Formula & Symmetry & Functional & Result \\
\hline
CdGeN$_2$ & #33 & r2SCAN+rVV10 & density 6.78 g/cm³; energy above competing phases -29 meV/atom; cohesive energy 3.89 eV/atom \\
Sc2IrO6 & P42/mnm & r2SCAN meta-GGA & shear modulus 77 GPa; Young's modulus 205 GPa \\